First-principles data

Q: What does SevenNet-l3i5 (machine-learned potential) give for tetragonal WHfCN (P4/mmm) (in the unit cell of TiHfCN)?
A: The Voigt–Reuss–Hill shear modulus is 75.92 GPa, the Young's modulus (Voigt–Reuss–Hill average) is 208.0 GPa, the stiffness matrix element C11 is 375.4 GPa, the stiffness matrix element C12 is 263.7 GPa, the stiffness matrix element C13 is 156.0 GPa and the stiffness matrix element C33 is 501.9 GPa.